Relaxed structures from a DFT study of WOF4 adsorbed on Si-terminated tetragonal WSi2(112) precovered with 12.9 O per nm²

They can include metastable forms and reference structures, such as a clean host or a free molecule. Learned potentials proposed many of the starting structures, and made any amorphous part.

A slab (F4O17Si60W25, net moment 1 μB), relaxed in rev-vdW-DF2 with the first 48 atoms held:
106
Lattice="12.8777 0 0 -3.2607 9.6582 0 0 0 27.5" pbc="T T F"
Si 3.079 3.092 6
Si 9.518 3.092 6
Si -0.154 6.311 6
Si 6.285 6.311 6
Si 3.051 9.531 6
Si 9.49 9.531 6
Si 5.51 2.3 6.67
Si 11.949 2.3 6.67
Si 2.276 5.519 6.67
Si 8.715 5.519 6.67
Si -0.957 8.739 6.67
Si 5.482 8.739 6.67
W 1.479 1.485 7.322
W 7.918 1.485 7.322
W 4.685 4.705 7.322
W 11.124 4.705 7.322
W 1.451 7.924 7.322
W 7.89 7.924 7.322
Si 3.887 0.671 7.973
Si 10.326 0.671 7.973
Si 0.654 3.89 7.973
Si 7.093 3.89 7.973
Si 3.86 7.109 7.973
Si 10.299 7.109 7.973
Si 3.085 3.098 8.643
Si 9.524 3.098 8.643
Si -0.148 6.317 8.643
Si 6.29 6.317 8.643
Si 3.057 9.537 8.643
Si 9.496 9.537 8.643
W 5.493 2.283 9.294
W 11.932 2.283 9.294
W 2.26 5.503 9.294
W 8.699 5.503 9.294
W -0.973 8.722 9.294
W 5.465 8.722 9.294
Si 1.462 1.468 9.946
Si 7.901 1.468 9.946
Si 4.668 4.688 9.946
Si 11.107 4.688 9.946
Si 1.435 7.907 9.946
Si 7.874 7.907 9.946
Si 3.893 0.676 10.616
Si 10.332 0.676 10.616
Si 0.66 3.896 10.616
Si 7.099 3.896 10.616
Si 3.866 7.115 10.616
Si 10.304 7.115 10.616
W 9.504 3.089 11.174
W -0.143 6.312 11.193
W 6.28 6.322 11.224
W 3.048 9.523 11.198
W 3.099 3.088 11.264
W 9.515 9.566 11.262
Si -0.848 8.677 11.937
Si 2.179 5.468 12.043
Si 8.701 5.551 12.005
Si 5.472 2.269 12.105
Si 11.813 2.317 12.055
Si 5.407 8.694 12.075
Si 8.042 1.495 12.544
Si 4.879 4.642 12.516
Si 11.131 4.775 12.542
Si 1.642 7.938 12.548
Si 1.422 1.747 12.621
Si 8.013 7.942 12.594
W 7.224 3.849 13.145
W 10.399 7.122 13.104
W 10.321 0.595 13.206
W 0.465 3.977 13.208
W 3.884 6.984 13.244
W 3.985 0.628 13.35
Si -2.827 9.373 13.891
O 1.805 0.847 14.071
O 6.05 0.612 14.498
O 9.158 3.916 14.459
O 12.152 0.702 14.646
Si 6.928 5.655 14.747
O 3.203 5.899 14.743
Si 5.798 8.642 14.687
O 5.881 6.935 14.835
O -0.49 7.136 14.813
Si 0.57 8.396 14.884
Si 6.664 2.207 15.023
Si 9.51 2.297 14.963
Si -0.552 2.387 15.009
Si 9.668 5.515 14.951
Si 3.22 8.697 14.998
Si 2.074 4.699 15.057
Si -0.38 5.434 15.177
Si 3.889 2.187 15.463
O 8.227 5.98 15.716
O 8.1 2.03 15.849
O 2.991 3.522 15.766
O 10.898 2.545 15.86
O 10.999 5.31 15.93
O 1.871 8.218 15.885
O 4.618 8.923 15.856
O 5.403 2.505 16.065
O 0.948 5.306 16.183
F 0.478 2.143 16.444
O 3.146 1.219 16.8
F -2.52 9.258 17.115
W 1.681 1.067 17.798
F 0.917 2.253 18.989
F 2.427 0.135 19.231

A slab (F4O17Si60W25), relaxed in rev-vdW-DF2 with the first 48 atoms held:
106
Lattice="12.8777 0 0 -3.2607 9.6582 0 0 0 27.5" pbc="T T F"
Si 3.079 3.092 6
Si 9.518 3.092 6
Si -0.154 6.311 6
Si 6.285 6.311 6
Si 3.051 9.531 6
Si 9.49 9.531 6
Si 5.51 2.3 6.67
Si 11.949 2.3 6.67
Si 2.276 5.519 6.67
Si 8.715 5.519 6.67
Si -0.957 8.739 6.67
Si 5.482 8.739 6.67
W 1.479 1.485 7.322
W 7.918 1.485 7.322
W 4.685 4.705 7.322
W 11.124 4.705 7.322
W 1.451 7.924 7.322
W 7.89 7.924 7.322
Si 3.887 0.671 7.973
Si 10.326 0.671 7.973
Si 0.654 3.89 7.973
Si 7.093 3.89 7.973
Si 3.86 7.109 7.973
Si 10.299 7.109 7.973
Si 3.085 3.098 8.643
Si 9.524 3.098 8.643
Si -0.148 6.317 8.643
Si 6.29 6.317 8.643
Si 3.057 9.537 8.643
Si 9.496 9.537 8.643
W 5.493 2.283 9.294
W 11.932 2.283 9.294
W 2.26 5.503 9.294
W 8.699 5.503 9.294
W -0.973 8.722 9.294
W 5.465 8.722 9.294
Si 1.462 1.468 9.946
Si 7.901 1.468 9.946
Si 4.668 4.688 9.946
Si 11.107 4.688 9.946
Si 1.435 7.907 9.946
Si 7.874 7.907 9.946
Si 3.893 0.676 10.616
Si 10.332 0.676 10.616
Si 0.66 3.896 10.616
Si 7.099 3.896 10.616
Si 3.866 7.115 10.616
Si 10.304 7.115 10.616
W 9.522 3.08 11.187
W -0.159 6.325 11.189
W 6.277 6.325 11.225
W 3.068 9.523 11.185
W 9.497 9.536 11.219
W 3.101 3.12 11.251
Si 5.529 2.303 12.016
Si 2.142 5.479 12.034
Si 8.701 5.561 12.021
Si 11.85 2.213 12.069
Si 5.379 8.661 12.095
Si -0.966 8.817 12.053
Si 8.056 1.485 12.546
Si 4.895 4.65 12.499
Si 11.176 4.749 12.534
Si 8.025 7.949 12.585
Si 1.573 7.955 12.552
Si 1.645 1.591 12.663
W 7.239 3.853 13.143
W 10.41 7.117 13.127
W 10.312 0.551 13.249
W 4.042 0.68 13.179
W 0.513 3.869 13.186
W 3.789 6.963 13.281
O 6.006 0.636 14.449
O 9.147 3.867 14.48
O -0.519 7.089 14.563
Si -0.731 2.259 14.701
O 3.175 5.836 14.741
Si 5.622 8.604 14.708
Si -2.713 8.952 14.717
O 12.303 0.535 14.829
Si 6.926 5.662 14.767
Si 9.678 5.467 14.93
O 5.882 6.93 14.934
Si 6.659 2.185 14.986
Si 9.489 2.248 14.993
Si 0.066 8.669 14.959
Si 2.925 8.7 14.986
Si 3.896 2.312 15.113
Si 2.021 4.638 15.053
Si -0.381 5.447 15.072
O 8.253 5.959 15.709
O -1.391 9.243 15.678
O 10.925 2.49 15.835
O 2.914 3.425 15.777
O 1.493 8.439 15.845
O 4.371 8.83 15.821
O 8.066 1.98 15.861
O 5.32 2.545 15.927
O 11.026 5.284 15.877
O 0.916 5.327 16.125
F -0.141 7.315 17.93
O 2.721 6.736 18.021
W 1.378 7.066 18.989
F 1.391 8.925 19.137
F 0.673 5.392 19.391
F 2.021 7.066 20.733

A slab (F4O17Si60W25, net moment 0.4 μB), relaxed in rev-vdW-DF2 with the first 48 atoms held:
106
Lattice="12.8777 0 0 -3.2607 9.6582 0 0 0 27.5" pbc="T T F"
Si 3.079 3.092 6
Si 9.518 3.092 6
Si -0.154 6.311 6
Si 6.285 6.311 6
Si 3.051 9.531 6
Si 9.49 9.531 6
Si 5.51 2.3 6.67
Si 11.949 2.3 6.67
Si 2.276 5.519 6.67
Si 8.715 5.519 6.67
Si -0.957 8.739 6.67
Si 5.482 8.739 6.67
W 1.479 1.485 7.322
W 7.918 1.485 7.322
W 4.685 4.705 7.322
W 11.124 4.705 7.322
W 1.451 7.924 7.322
W 7.89 7.924 7.322
Si 3.887 0.671 7.973
Si 10.326 0.671 7.973
Si 0.654 3.89 7.973
Si 7.093 3.89 7.973
Si 3.86 7.109 7.973
Si 10.299 7.109 7.973
Si 3.085 3.098 8.643
Si 9.524 3.098 8.643
Si -0.148 6.317 8.643
Si 6.29 6.317 8.643
Si 3.057 9.537 8.643
Si 9.496 9.537 8.643
W 5.493 2.283 9.294
W 11.932 2.283 9.294
W 2.26 5.503 9.294
W 8.699 5.503 9.294
W -0.973 8.722 9.294
W 5.465 8.722 9.294
Si 1.462 1.468 9.946
Si 7.901 1.468 9.946
Si 4.668 4.688 9.946
Si 11.107 4.688 9.946
Si 1.435 7.907 9.946
Si 7.874 7.907 9.946
Si 3.893 0.676 10.616
Si 10.332 0.676 10.616
Si 0.66 3.896 10.616
Si 7.099 3.896 10.616
Si 3.866 7.115 10.616
Si 10.304 7.115 10.616
W 9.523 3.081 11.184
W -0.159 6.328 11.187
W 6.28 6.325 11.225
W 3.069 9.524 11.185
W 9.495 9.536 11.208
W 3.104 3.124 11.251
Si 5.532 2.303 12.016
Si 2.142 5.48 12.027
Si 8.707 5.566 12.028
Si 11.85 2.219 12.065
Si 5.378 8.655 12.107
Si -0.985 8.831 12.067
Si 8.061 1.482 12.542
Si 4.904 4.648 12.497
Si 11.177 4.757 12.538
Si 1.566 7.957 12.548
Si 8.043 7.949 12.601
Si 1.653 1.594 12.673
W 7.248 3.851 13.142
W 10.411 7.119 13.141
W 10.318 0.545 13.238
W 4.043 0.682 13.177
W 0.52 3.867 13.183
W 3.775 6.959 13.277
O 6.015 0.637 14.446
O 9.174 3.849 14.464
O -0.509 7.081 14.545
Si -0.691 2.245 14.698
O 3.192 5.837 14.739
Si 5.658 8.601 14.73
O 12.364 0.548 14.77
Si 6.953 5.647 14.783
Si 9.696 5.448 14.935
Si 6.673 2.183 14.984
Si 9.507 2.232 14.981
O 5.953 6.942 14.978
Si 0.064 8.667 14.956
Si 2.92 8.699 14.977
Si -2.792 8.826 14.963
Si 3.907 2.312 15.11
Si 2.029 4.638 15.053
Si -0.363 5.445 15.068
O -1.349 9.195 15.732
O 10.946 2.464 15.823
O 2.931 3.431 15.775
O 8.272 5.884 15.752
O 1.495 8.435 15.837
O 4.372 8.804 15.804
O 8.082 1.971 15.856
O 5.333 2.542 15.926
O 11.048 5.272 15.882
O 0.934 5.343 16.119
F 9.244 8.362 16.498
F 6.974 9.281 17.248
O -0.166 1.066 18.018
W 8.582 9.294 18.216
F 9.624 7.986 19.024
F 7.653 9.59 19.79

A slab (F4O17Si60W25, net moment 0.4 μB), relaxed in rev-vdW-DF2 with the first 48 atoms held:
106
Lattice="12.8777 0 0 -3.2607 9.6582 0 0 0 27.5" pbc="T T F"
Si 3.079 3.092 6
Si 9.518 3.092 6
Si -0.154 6.311 6
Si 6.285 6.311 6
Si 3.051 9.531 6
Si 9.49 9.531 6
Si 5.51 2.3 6.67
Si 11.949 2.3 6.67
Si 2.276 5.519 6.67
Si 8.715 5.519 6.67
Si -0.957 8.739 6.67
Si 5.482 8.739 6.67
W 1.479 1.485 7.322
W 7.918 1.485 7.322
W 4.685 4.705 7.322
W 11.124 4.705 7.322
W 1.451 7.924 7.322
W 7.89 7.924 7.322
Si 3.887 0.671 7.973
Si 10.326 0.671 7.973
Si 0.654 3.89 7.973
Si 7.093 3.89 7.973
Si 3.86 7.109 7.973
Si 10.299 7.109 7.973
Si 3.085 3.098 8.643
Si 9.524 3.098 8.643
Si -0.148 6.317 8.643
Si 6.29 6.317 8.643
Si 3.057 9.537 8.643
Si 9.496 9.537 8.643
W 5.493 2.283 9.294
W 11.932 2.283 9.294
W 2.26 5.503 9.294
W 8.699 5.503 9.294
W -0.973 8.722 9.294
W 5.465 8.722 9.294
Si 1.462 1.468 9.946
Si 7.901 1.468 9.946
Si 4.668 4.688 9.946
Si 11.107 4.688 9.946
Si 1.435 7.907 9.946
Si 7.874 7.907 9.946
Si 3.893 0.676 10.616
Si 10.332 0.676 10.616
Si 0.66 3.896 10.616
Si 7.099 3.896 10.616
Si 3.866 7.115 10.616
Si 10.304 7.115 10.616
W 9.523 3.081 11.184
W -0.159 6.328 11.187
W 6.28 6.325 11.225
W 3.069 9.524 11.185
W 9.495 9.536 11.208
W 3.104 3.124 11.251
Si 5.532 2.303 12.016
Si 2.142 5.481 12.027
Si 8.708 5.566 12.028
Si 11.85 2.219 12.065
Si 5.379 8.656 12.107
Si -0.985 8.832 12.067
Si 8.061 1.482 12.543
Si 4.904 4.648 12.497
Si 11.178 4.757 12.538
Si 1.565 7.957 12.548
Si 8.043 7.949 12.601
Si 1.653 1.594 12.673
W 7.248 3.851 13.142
W 10.411 7.119 13.141
W 10.318 0.545 13.238
W 4.043 0.682 13.177
W 0.52 3.867 13.183
W 3.776 6.96 13.277
O 6.016 0.637 14.447
O 9.175 3.849 14.464
O -0.509 7.08 14.545
Si -0.689 2.246 14.698
O 3.192 5.837 14.739
Si 5.657 8.601 14.729
O 12.365 0.549 14.769
Si 6.953 5.648 14.783
Si 9.696 5.449 14.936
Si 6.673 2.183 14.984
Si 9.507 2.232 14.98
O 5.952 6.942 14.977
Si 0.064 8.667 14.956
Si 2.92 8.699 14.978
Si -2.792 8.826 14.963
Si 3.908 2.311 15.11
Si 2.029 4.639 15.053
Si -0.363 5.446 15.068
O -1.35 9.194 15.733
O 10.947 2.465 15.822
O 2.932 3.432 15.774
O 8.272 5.885 15.751
O 1.495 8.435 15.837
O 4.372 8.805 15.805
O 8.083 1.972 15.856
O 5.333 2.543 15.926
O 11.048 5.273 15.883
O 0.934 5.343 16.119
F 9.24 8.366 16.499
F 6.988 9.309 17.271
O -0.132 1.086 17.988
W 8.609 9.323 18.215
F 9.652 8.015 19.023
F 7.705 9.643 19.799

A slab (F4O17Si60W25), relaxed in rev-vdW-DF2 with the first 48 atoms held:
106
Lattice="12.8777 0 0 -3.2607 9.6582 0 0 0 27.5" pbc="T T F"
Si 3.079 3.092 6
Si 9.518 3.092 6
Si -0.154 6.311 6
Si 6.285 6.311 6
Si 3.051 9.531 6
Si 9.49 9.531 6
Si 5.51 2.3 6.67
Si 11.949 2.3 6.67
Si 2.276 5.519 6.67
Si 8.715 5.519 6.67
Si -0.957 8.739 6.67
Si 5.482 8.739 6.67
W 1.479 1.485 7.322
W 7.918 1.485 7.322
W 4.685 4.705 7.322
W 11.124 4.705 7.322
W 1.451 7.924 7.322
W 7.89 7.924 7.322
Si 3.887 0.671 7.973
Si 10.326 0.671 7.973
Si 0.654 3.89 7.973
Si 7.093 3.89 7.973
Si 3.86 7.109 7.973
Si 10.299 7.109 7.973
Si 3.085 3.098 8.643
Si 9.524 3.098 8.643
Si -0.148 6.317 8.643
Si 6.29 6.317 8.643
Si 3.057 9.537 8.643
Si 9.496 9.537 8.643
W 5.493 2.283 9.294
W 11.932 2.283 9.294
W 2.26 5.503 9.294
W 8.699 5.503 9.294
W -0.973 8.722 9.294
W 5.465 8.722 9.294
Si 1.462 1.468 9.946
Si 7.901 1.468 9.946
Si 4.668 4.688 9.946
Si 11.107 4.688 9.946
Si 1.435 7.907 9.946
Si 7.874 7.907 9.946
Si 3.893 0.676 10.616
Si 10.332 0.676 10.616
Si 0.66 3.896 10.616
Si 7.099 3.896 10.616
Si 3.866 7.115 10.616
Si 10.304 7.115 10.616
W 9.522 3.08 11.187
W -0.158 6.325 11.188
W 6.277 6.325 11.225
W 3.068 9.523 11.185
W 9.497 9.536 11.219
W 3.1 3.12 11.251
Si 5.529 2.302 12.017
Si 2.142 5.479 12.035
Si 8.701 5.561 12.022
Si 11.85 2.212 12.07
Si 5.379 8.66 12.094
Si -0.966 8.818 12.051
Si 8.055 1.484 12.545
Si 4.895 4.649 12.498
Si 11.178 4.748 12.534
Si 8.026 7.949 12.586
Si 1.574 7.955 12.552
Si 1.645 1.59 12.663
W 7.239 3.853 13.143
W 10.411 7.117 13.127
W 10.31 0.55 13.248
W 4.041 0.68 13.179
W 0.514 3.868 13.188
W 3.79 6.963 13.281
O 6.001 0.633 14.451
O 9.146 3.866 14.483
O -0.523 7.09 14.555
Si -0.725 2.257 14.705
O 3.187 5.834 14.743
Si 5.618 8.604 14.707
Si -2.709 8.949 14.722
O 12.31 0.535 14.834
Si 6.93 5.663 14.768
Si 9.68 5.465 14.928
O 5.885 6.931 14.935
Si 6.655 2.183 14.984
Si 9.484 2.245 14.989
Si 0.069 8.668 14.958
Si 2.917 8.696 14.991
Si 3.893 2.315 15.11
Si 2.022 4.646 15.057
Si -0.37 5.452 15.065
O 8.258 5.967 15.705
O -1.387 9.232 15.687
O 10.921 2.481 15.831
O 2.911 3.428 15.777
O 1.488 8.43 15.849
O 4.366 8.822 15.822
O 8.062 1.97 15.856
O 5.316 2.546 15.925
O 11.034 5.285 15.874
O 0.925 5.355 16.118
O 9.457 3.966 18.064
F -0.587 3.548 18.195
F -1.479 5.836 18.898
W 10.771 4.098 19.117
F 10.852 2.434 19.952
F 10.05 4.706 20.721
